DFT results

We ran vdW-DF-C09 on As₉SeS₅ (space group Cm) (remark: doubtful: it includes the strain energy of another functional's geometry) and found that its energy of mixing from As3Se2 and As3S2 in the R-3m structure is 4.180 meV/atom.